With rev-vdW-DF2, we obtain for Rh in place of one Mo atom 4.6 Å below the Si-terminated hexagonal MoSi2(10-11) surface a height of Rh above the clean surface's top atoms of -4.65 Å, a displacement of Rh from the lattice site of 0.10 Å, a distance from Rh to the nearest Si of 2.54 Å, a distance from Rh to the nearest Mo of 3.10 Å, a Bader charge of Rh of -0.71 e and a largest displacement of a host atom of 0.13 Å.
Calculations on Rh in place of one Nb atom in the top plane of the Nb(110) surface with rev-vdW-DF2 yield a height of Rh above the clean surface's top atoms of -0.19 Å, a displacement of Rh from the lattice site of 0.19 Å, a distance from Rh to the nearest Nb of 2.62 Å, a Bader charge of Rh of -1.18 e and a largest displacement of a host atom of 0.04 Å.